Calculated properties

Within rev-vdW-DF2, a layer of adsorbed C6H6 on silicon-terminated TiSi2 (111) with the C54 structure (Strukturbericht) (A = 1.36 nm²) is found to have a work function (2.9 per nm²) of 4.37 eV and a mean Bader charge per adsorbate (2.9 per nm²) of -0.03 e.